DFT results

## rhombohedral Eu3SnI8 [R-3m]
r2SCAN+rVV10 results
volume: 42.8 Å³/atom

## LiIn2PaSe4 [P2/m]
r2SCAN+rVV10 results
volume: 26.7 Å³/atom

## La2RhIr3Si4 [P-4m2]
r²SCAN results
volume: 17.6 Å³/atom

## Co4RhPt [Cmcm]
r²SCAN results
volume: 12.4 Å³/atom

## monoclinic ordered Sn3PSe1.5S0.5 [C2/m]
r2SCAN+rVV10 results
volume: 24.2 Å³/atom

## Nb3Au2N [P4132]
r²SCAN results
volume: 15.0 Å³/atom

## rhombohedral PaHIBr [R3m]
r2SCAN+rVV10 results
volume: 25.3 Å³/atom

## hexagonal Ca3PbBr8 [P63mc]
r2SCAN+rVV10 results
volume: 34.2 Å³/atom